First-principles data

1. Mo3W2 in I4/mmm: MVS density of states within about 0.2 eV of the Fermi level 0.481 states/eV per atom